Simulation summary

- Os₂LaSrN₄ (space group I4/mmm, No. 139): GGA-PBEsol electrical resistivity due to phonon scattering at room temperature along the least resistive direction 6.64 uOhm cm, resistivity anisotropy ρ_max/ρ_min 5.44, Ziman resistivity ρ_e-ph at T = 77 K 1.21 uOhm cm, temperature coefficient of resistivity (TCR) due to electron-phonon scattering at room temperature 0.424 % per K, electron mean free time in the Drude model at room temperature 15.5 fs, unscreened plasma energy ħω_p calculated with the PBEsol functional 5.88 eV
- rock-salt ThN (space group Fm-3m): GGA-PBEsol electrical resistivity due to phonon scattering at room temperature along the least resistive direction 12.20 uOhm cm, resistivity anisotropy ρ_max/ρ_min 1.00, Ziman resistivity ρ_e-ph at T = 77 K 1.28 uOhm cm, temperature coefficient of resistivity (TCR) due to electron-phonon scattering at room temperature 0.41 % per K, electron mean free time in the Drude model at room temperature 9.0 fs, unscreened plasma energy ħω_p calculated with the PBEsol functional 6.67 eV
- CsAuZn2 (space group R-3m): GGA-PBEsol electrical resistivity due to phonon scattering at room temperature along the least resistive direction 16.48 uOhm cm, resistivity anisotropy ρ_max/ρ_min 12.02, Ziman resistivity ρ_e-ph at T = 77 K 5.39 uOhm cm, temperature coefficient of resistivity (TCR) due to electron-phonon scattering at room temperature 0.34 % per K, electron mean free time in the Drude model at room temperature 8.8 fs, unscreened plasma energy ħω_p calculated with the PBEsol functional 4.84 eV
- CdTi₂C MAX phase: GGA-PBEsol electrical resistivity due to phonon scattering at room temperature along the least resistive direction 13.14 uOhm cm, resistivity anisotropy ρ_max/ρ_min 4.47, Ziman resistivity ρ_e-ph at T = 77 K 2.31 uOhm cm, temperature coefficient of resistivity (TCR) due to electron-phonon scattering at room temperature 0.40 % per K, electron mean free time in the Drude model at room temperature 16.6 fs, unscreened plasma energy ħω_p calculated with the PBEsol functional 4.07 eV
- Rh2GaAl (space group P4/mmm): GGA-PBEsol electrical resistivity due to phonon scattering at room temperature along the least resistive direction 7.04 uOhm cm, resistivity anisotropy ρ_max/ρ_min 1.21, 300 K nanowire resistivity for a square cross section 8 nm on a side 34.6 uOhm cm
- LaOs2Si2 (space group I4/mmm): GGA-PBEsol electrical resistivity due to phonon scattering at room temperature along the least resistive direction 10.85 uOhm cm, resistivity anisotropy ρ_max/ρ_min 2.29, Ziman resistivity ρ_e-ph at T = 77 K 2.79 uOhm cm, temperature coefficient of resistivity (TCR) due to electron-phonon scattering at room temperature 0.37 % per K, electron mean free time in the Drude model at room temperature 14.7 fs, unscreened plasma energy ħω_p calculated with the PBEsol functional 4.37 eV
- D022 Al₃Hf: GGA-PBEsol electrical resistivity due to phonon scattering at room temperature along the least resistive direction 9.63 uOhm cm, resistivity anisotropy ρ_max/ρ_min 1.08, Ziman resistivity ρ_e-ph at T = 77 K 1.13 uOhm cm, temperature coefficient of resistivity (TCR) due to electron-phonon scattering at room temperature 0.39 % per K, electron mean free time in the Drude model at room temperature 21.2 fs, unscreened plasma energy ħω_p calculated with the PBEsol functional 4.83 eV
- ZnTi₂B₂ (space group Cmmm, No. 65): GGA-PBEsol electrical resistivity due to phonon scattering at room temperature along the least resistive direction 11.84 uOhm cm, resistivity anisotropy ρ_max/ρ_min 1.65, Ziman resistivity ρ_e-ph at T = 77 K 0.97 uOhm cm, temperature coefficient of resistivity (TCR) due to electron-phonon scattering at room temperature 0.47 % per K, electron mean free time in the Drude model at room temperature 25.8 fs, unscreened plasma energy ħω_p calculated with the PBEsol functional 3.62 eV
- Sn₃NiBa (space group I4mm, No. 107): GGA-PBEsol electrical resistivity due to phonon scattering at room temperature along the least resistive direction 17.35 uOhm cm, resistivity anisotropy ρ_max/ρ_min 1.44, Ziman resistivity ρ_e-ph at T = 77 K 3.75 uOhm cm, temperature coefficient of resistivity (TCR) due to electron-phonon scattering at room temperature 0.348 % per K, electron mean free time in the Drude model at room temperature 14.5 fs, unscreened plasma energy ħω_p calculated with the PBEsol functional 4.19 eV
- A15 IrV₃: GGA-PBEsol electrical resistivity due to phonon scattering at room temperature along the least resistive direction 24.19 uOhm cm, resistivity anisotropy ρ_max/ρ_min 1.00, 300 K nanowire resistivity for a square cross section 8 nm on a side 37.2 uOhm cm
- RhY₂H₂ (space group I4/mmm, No. 139): GGA-PBEsol electrical resistivity due to phonon scattering at room temperature along the least resistive direction 9.61 uOhm cm, resistivity anisotropy ρ_max/ρ_min 1.58, Ziman resistivity ρ_e-ph at T = 77 K 1.83 uOhm cm, temperature coefficient of resistivity (TCR) due to electron-phonon scattering at room temperature 0.385 % per K, electron mean free time in the Drude model at room temperature 24.2 fs, unscreened plasma energy ħω_p calculated with the PBEsol functional 4.30 eV
- Cd₃PdCa₄ (space group P4/mmm, No. 123): GGA-PBEsol electrical resistivity due to phonon scattering at room temperature along the least resistive direction 13.96 uOhm cm, resistivity anisotropy ρ_max/ρ_min 1.04, Ziman resistivity ρ_e-ph at T = 77 K 3.08 uOhm cm, temperature coefficient of resistivity (TCR) due to electron-phonon scattering at room temperature 0.34 % per K, electron mean free time in the Drude model at room temperature 11.2 fs, unscreened plasma energy ħω_p calculated with the PBEsol functional 5.56 eV